First-principles data

At the PBEsol level, MgCr2SnO6 (R3, no. 146) (lattice parameters set to MnCr2SnO6 values) shows a calculated bandgap energy of 1.27 eV.
According to SCAN0, W2Mo2S7Se (P3m1) (-0.75% biaxial strain in the (0001) plane) has a calculated bandgap energy of 2.12 eV.
At the PBEsol level, Li2TlAsCl6 (R-3) shows a calculated bandgap energy of 2.77 eV.
Experiment gives unstrained HfO2 (phase not stated) a band gap of 5.65 eV (300 K). According to HISS, hafnia (P4_2/nmc, no. 137) ((100) biaxial strain, ε = +1.2%) has a calculated bandgap energy of 7.10 eV.
Experiment gives Ga0.8In0.2As (alloy, F-43m) a band gap of 1.13 eV (film, 300 K, direct, epitaxial single crystal on (100) GaAs, n = 1e17 to 1e18 cm-3, electroreflectance). At the HISS+SOC level, InGa4As5 (I-4) shows a calculated bandgap energy of 1.34 eV.
According to evGW0@r2SCAN, Tl2CdZnF6 (Fm-3m, no. 225) (lattice parameters set to Cs2CdZnF6 values) has a calculated bandgap energy of 6.95 eV.
At the v2-sregTM level, GaAl2P3 (I-4m2, no. 119) (at p = 1 GPa) shows a calculated bandgap energy of 1.67 eV.
According to HSE06, CoCuAl2 (Cmme, no. 67) has a calculated bandgap energy of 0.00 eV.